Simulation summary

Within r2SCAN meta-GGA, the A15 Nb3Ga(111) surface is found to have a work function of 3.86 eV.
As measured, Ge (Fd-3m) has a work function of 4.56 eV. the hexagonal-diamond Ge(20-21) surface was studied in r2SCAN meta-GGA, where its work function equals 4.61 eV.
Within r²SCAN+rVV10, the MgPtTe(110) surface (F-43m) is found to have a work function of 4.01 eV.
The (101) surface of Ag2HgMoS4 (I-42m) was studied in r2SCAN meta-GGA, where its work function equals 5.91 eV.
Within r2SCAN meta-GGA, the (13-1) surface of Ba3Sn4Ge2 (C2/m) is found to have a work function of 3.56 eV.
Within r2SCAN meta-GGA, the L21 Co2TiSn(111) surface is found to have a work function of 3.41 eV.
Within r²SCAN+rVV10, the ordered Sr0.5Ca0.5AuAs(01-12) surface (P-3m1) is found to have a work function of 3.61 eV.
The (10-17) surface of Mn2Co4Si (R-3m) was studied in r2SCAN meta-GGA, where its work function equals 4.82 eV.
Within r²SCAN+rVV10, the Cr3Mn2(110) surface (I4/mmm) is found to have a work function of 4.75 eV.
the Ta4Mn5CoAl2(010) surface (C2/m) was studied in r2SCAN meta-GGA, where its work function equals 4.09 eV.
Within r2SCAN meta-GGA, the HfTi4Mn2(11-26) surface (R-3m) is found to have a work function of 3.44 eV.
Within GGA-PBEsol, the (110) surface of LaYCo2Ru2 (P-4m2) is found to have a work function of 3.41 eV.
the Mn2Fe5(10-1) surface (P-1) was studied in r2SCAN meta-GGA, where its work function equals 3.80 eV.
the Mn2Fe2Co(10-11) surface (R-3m) was studied in r2SCAN meta-GGA, where its work function equals 3.78 eV.
Within r2SCAN meta-GGA, the Ca2MnAl3(21-31) surface (R-3m) is found to have a work function of 3.26 eV.
The (010) surface of Ti3Nb2Fe3Ru2Sb5 (Imm2) was studied in GGA-PBEsol, where its work function equals 4.43 eV.
the MnFeSi(012) surface (Pnma) was studied in r2SCAN meta-GGA, where its work function equals 4.38 eV.
Within GGA-PBEsol, the MoFe3Al6Si2(111) surface (P4/nmm) is found to have a work function of 4.58 eV.
the Nb6WBi(001) surface (P4/nmm) was studied in r2SCAN meta-GGA, where its work function equals 4.27 eV.
The (001) surface of KCo2S2 (I4/mmm) was studied in r2SCAN meta-GGA, where its work function equals 1.14 eV.
the HfCuSi(210) surface (Pnma) was studied in r2SCAN meta-GGA, where its work function equals 4.33 eV.
the Hf3Se(131) surface (Cmcm) was studied in r2SCAN meta-GGA, where its work function equals 3.80 eV.
Within r2SCAN meta-GGA, the WNiBe(001) surface (Pnma) (non-spin-polarized) is found to have a work function of 4.36 eV.
the SrTh2H6(010) surface (Immm) was studied in r2SCAN meta-GGA, where its work function equals 1.82 eV.